Computed values

At the r²SCAN level, Hf2ZrIr9 in P4/mmm shows an average volume per atom of 15.4 Å³ per atom.